DFT results

| crystal | case | theory | remark | stable charge with the Fermi level at the VBM of amorphous In2O3 [e] | stable charge with the Fermi level at the CBM of amorphous In2O3 [e] |
|---|---|---|---|---|---|
| Hf_In defect near the interface between amorphous HfO2 and the amorphous In2O3 beneath it | 3.0 Å deep in the a-In2O3 layer measured from interface 1, bonded to 6 O | HSE | one site in one model; shallow levels aren't counted; includes a wider rearrangement of the stack | 3 | 1 |